formula & symmetry & method & formation energy [eV per atom] \\
\hline
PbHfS3 & R-3 & r²SCAN & -1.34 \\